r2SCAN meta-GGA gives GaAs (F-43m) at a substitutional Mg doping level of 6.9×10²⁰ cm⁻³ (Ga-site dopant fraction x = 3.12%) (host at its undoped r2SCAN lattice constants, with an ordered array of neutral impurities) (remark: not checked against measurements) a spin–orbit coupling (SOC) contribution to the depth of EF below the valence band top for the pure host with rigid bands at the same hole density of 0.097 eV. r2SCAN meta-GGA gives B-doped Ge (Fd-3m, 2.0×10²⁰ cm⁻³, 0.463 at.% substitutional B) (periodic array of neutral dopants, at the undoped r2SCAN lattice, conduction band edge taken at L) (remark: not checked against measurements) a spin–orbit coupling (SOC) contribution to the depth of EF below the valence band top for the pure host with rigid bands at the same hole density of 0.084 eV. r2SCAN meta-GGA predicts that F-substituted In2O3 (Ia-3, 4.17% of the O sublattice, dopant concentration 1.9×10²¹ cm⁻³) (host at its undoped r2SCAN lattice constants, with an ordered array of neutral impurities) (remark: not checked against measurements) has a spin-orbit correction to the Fermi energy measured from the conduction band minimum of the undoped host with rigid bands at the same electron density of -0.002 eV. r²SCAN on r²SCAN+rVV10 geometries predicts that hexagonal WSe2 (2H, P63/mmc) with 6.25% As occupancy of the Se site (2.0×10²¹ As atoms/cm³) (layered bulk crystal, periodically repeated neutral dopants, lattice parameters fixed at the undoped r2SCAN+rVV10 values) (remark: not checked against measurements) has a spin–orbit coupling (SOC) contribution to the depth of EF below the valence band top for the pure host with rigid bands at the same hole density of -0.028 eV. r²SCAN on r²SCAN+rVV10 geometries gives hexagonal WS2 (2H, P63/mmc) with 6.25% P occupancy of the S site (2.3×10²¹ P atoms/cm³) (layered bulk crystal, periodically repeated neutral dopants, lattice parameters fixed at the undoped r2SCAN+rVV10 values) (remark: not checked against measurements) a spin–orbit coupling (SOC) contribution to the depth of EF below the valence band top for the pure host with rigid bands at the same hole density of -0.058 eV. r2SCAN meta-GGA predicts that InAs (F-43m) at a substitutional Mg doping level of 6.6×10²⁰ cm⁻³ (In-site dopant fraction x = 3.7%) (ordered neutral dopants, lattice constants fixed at pristine r2SCAN+rVV10 values) (remark: not checked against measurements) has a spin–orbit coupling (SOC) contribution to the depth of EF below the valence band top for the pure host with rigid bands at the same hole density of 0.097 eV. r2SCAN meta-GGA predicts that GaAs (F-43m) at a substitutional Si doping level of 8.1×10²⁰ cm⁻³ (Ga-site dopant fraction x = 3.7%) (host at its undoped r2SCAN lattice constants, with an ordered array of neutral impurities) (remark: not checked against measurements) has a spin-orbit correction to the Fermi energy measured from the conduction band minimum of the undoped host with rigid bands at the same electron density of -0.001 eV. r2SCAN meta-GGA predicts that 3C-SiC:Te (F-43m, 0.926% of C sites, [Te] = 4.5×10²⁰ cm⁻³) (host at its undoped r2SCAN lattice constants, with an ordered array of neutral impurities) (remark: not checked against measurements) has a spin-orbit correction to the Fermi energy measured from the conduction band minimum of the undoped host with rigid bands at the same electron density of 0.000 eV. r2SCAN meta-GGA gives SiGe (F-43m) at a substitutional Ga doping level of 2.2×10²⁰ cm⁻³ (Si-site dopant fraction x = 0.926%) (ordered alloy supercell, periodic charge-neutral doping, pristine r2SCAN lattice constants) (remark: not checked against measurements) a spin–orbit coupling (SOC) contribution to the depth of EF below the valence band top for the pure host with rigid bands at the same hole density of 0.051 eV. r2SCAN meta-GGA gives crystalline InAs (F-43m) containing 6.25 Te_As impurities per hundred As sites (1.1×10²¹ cm⁻³) (ordered neutral dopants, lattice constants fixed at pristine r2SCAN+rVV10 values) (remark: not checked against measurements) a spin-orbit correction to the Fermi energy measured from the conduction band minimum of the undoped host with rigid bands at the same electron density of -0.004 eV. r2SCAN meta-GGA gives In-doped Ge (Fd-3m, 3.4×10²⁰ cm⁻³, 0.781 at.% substitutional In) (periodic array of neutral dopants, at the undoped r2SCAN lattice, conduction band edge taken at L) (remark: not checked against measurements) a spin–orbit coupling (SOC) contribution to the depth of EF below the valence band top for the pure host with rigid bands at the same hole density of 0.088 eV. r2SCAN meta-GGA gives Ga-substituted 3C-SiC (F-43m) at a doping level of 1.5×10²¹ atoms/cm³ (3.12% of Si lattice positions) (host at its undoped r2SCAN lattice constants, with an ordered array of neutral impurities) (remark: not checked against measurements) a spin–orbit coupling (SOC) contribution to the depth of EF below the valence band top for the pure host with rigid bands at the same hole density of 0.005 eV.